Compound  Space group  System  Method  Result
Mo  Im-3m  B-N pair (interstitial B and interstitial N), 108-site supercell, 3.66 Å apart, sharing 1 host neighbour, B beside 6 Mo, N beside 6 Mo  r2SCAN meta-GGA  change in relaxation volume upon pair formation -0.3 Å^3; max. displacement of a matrix atom 0.45 Å; Bader charge on B -1.00 e; closest B-Mo contact 1.98 Å; Bader charge on N -1.52 e; closest N-Mo contact 1.95 Å
NiSi  Pnma  As-H pair (As on Si's site and interstitial H), MnP-type structure, 96-site supercell, separation 2.61 Å, 2 shared host neighbours, H with 3 Ni and 2 Si neighbours  r2SCAN meta-GGA  change in relaxation volume upon pair formation 0.1 Å^3; max. displacement of a matrix atom 0.17 Å; Bader charge on As -0.12 e; closest As-Ni contact 2.31 Å; displacement of As from the ideal lattice site 0.03 Å; Bader charge on H -0.32 e